DFT results

Calculations on monoclinic HfO2 (P21/c) with a search for surface states (r2SCAN) yield a calculated band gap of the surface at the semilocal level of 4.22 eV.
Calculations on RhMo$_2$B$_2$ (Pnnm, no. 58) with r²SCAN yield a formation energy from the elements of -0.44 eV per atom.
Calculations on orthorhombic lutetium tungstate with r²SCAN yield a net magnetization of 0.00 Bohr magnetons per atom.
With r2SCAN+D4, we obtain for WO2ClF (Cc) a shear modulus μ of 20 GPa and a modulus of elasticity in tension of 49 GPa.